Ti6BP2 (No. 189), neutral Ti vacancy defect (Vac_{Ti}) (12-fold site), 27-atom cell, chemical potentials of the pure elements / TM (remark: doubtful: it includes the strain energy of another functional's geometry) / formation enthalpy 3.81 eV